DFT results

| Crystal | Space group | Case | Theory | Average DOS within approximately ±0.4 eV of the Fermi level [states/eV per atom] |
|---|---|---|---|---|
| cubic Zr3Zn3N | Fd-3m | point defect Ga_{Zn} (12-fold site), 1-in-12 replacement | r2SCAN+rVV10 | 0.590 |